Simulation summary

bare Ni(111), surface Ni atom (bonded to H and 9 Ni; level with the adsorbate-free surface's top heavy atom; one of 2 alike) beside reacted EtSH (split into C2H5S (on Ni) and H (on Ni)), coverage 1.20 per nm² by r²SCAN ΔSCF on r²SCAN+rVV10 geometries (remark: its lab check passed, but had no case like this; its calibration, in a metal, may not carry over; other products may be lower; about the mean of a spin-split line) → core-level Ni 2p3/2 binding energy (from the Fermi level, calibrated to one measured line) 851.95 eV
clean NiSi(010) slab (Miller indices referred to the Pnma cell with b shortest), surface Ni atom (bonded to 4 Si, and to Br and Ti of the adsorbate; 0.3 Å above the adsorbate-free surface's top heavy atom; one of 2 alike) beside reacted TiBr4 (split into Br3Ti (on Ni and Si) and Br (on Si)), coverage 0.89 per nm² by r²SCAN ΔSCF on r²SCAN+rVV10 geometries (remark: its lab check passed, but had no case like this; the thin slab distorts; the surface is metastable, as it has a lower form; its calibration, in a metal, may not carry over; other products may be lower) → core-level Ni 2p3/2 binding energy (from the Fermi level, calibrated to one measured line) 852.79 eV